DFT results

compound; space group; method; remark; formation energy [eV per atom]; experiment
L12 PtCo₃; -; r2SCAN; -; -0.11; -
HfTeH₂; R3m; PET-OMAD-S (machine-learned potential); -; -0.59; -
BaPb₃O₄; I4mm; r2SCAN; doubtful: it relaxed to a cell whose proportions differ from the given one's by over 8%; -1.61; -
ordered Cd₀.₅Zn₀.₅SiSb₀.₅P₁.₅; P1; LDA; -; -0.14; -
Sn₄Te₅; I4/m; mBEEF; -; -0.18; -
Ba₂IrPdO₆; Fm3̄m; TM; "not the ground state; doubtful: it includes the strain energy of another functional's geometry"; -1.56; -
ZrSiO4; P63mc; GAM; -; -2.75; ZrSiO4 (phase not stated): formation enthalpy -2033.4 kJ/mol (298 K)
Cs₂ZnSn; Cmcm; r2SCAN; -; -0.26; -
MgSn₂Se₃; P3̄m1; HSE06; doubtful: it includes the strain energy of another functional's geometry; -0.68; -
AgCu₂In; Ama2; r2SCAN; -; 0.04; -
hafnium diantimonide; P4/nmm; SevenNet-l3i5 (machine-learned potential); -; -0.35; -
trilayer nickelate La438; -; LDA; doubtful: it includes the strain energy of another functional's geometry; -2.78; -
MgCdZnS3; R3m; LDA; doubtful: it includes the strain energy of another functional's geometry; -0.99; -
Ti₂CoH₂; I4/mmm; HSE06; doubtful: it includes the strain energy of another functional's geometry; -0.48; -
Mg2NiAu; Fm-3m; optPBE-vdW; -; -0.41; -
ordered AgBr₀.₂I₀.₈; I4/mmm; PBEsol; -; -0.32; -
InGa₄AlSb₆; P3m1; LDA; -; -0.14; -
KNa4F5; R-3m; PET-MAD-S 1.6 (machine-learned potential); -; -2.95; -
Ti₄WIr₃; I4/mmm; PBEsol; -; -0.73; -
BeAlB; F4̄3m; AM05; -; -0.02; -
Au₂ZnAsS₄; I4̄2m; HSE06; -; -0.07; -
L21 TiFe₂Ga; -; RPA@PBEsol; doubtful: it includes the strain energy of another functional's geometry; -0.34; -
Ca₄Pt₂FeNiN₂; I4/mmm; MACE-MPA-0 (machine-learned potential); -; -0.72; -
Ag2CuSn; P4/mmm; PET-OMat-S (machine-learned potential); -; 0.06; -
MgAl2B2O7; R32; N12; -; -2.77; -
Al₇N₂P₄As; R3m; PBEsol; -; -0.52; -
Au₅AgSi; P4/mmm; TM; doubtful: it includes the strain energy of another functional's geometry; -0.03; -
NbRh₃Ga₂; P4/mmm; r2SCAN; -; -0.69; -
BaIr₂Ni; R3m; PBEsol; -; -0.08; -
ordered SrTe₀.₂₅Se₀.₇₅; R3̄m; optB88-vdW; -; -2.12; -
MgTiCuZn; F4̄3m; HSE06; -; -0.06; -
lanthanum tantalate; C2/c; r2SCAN; -; -3.52; -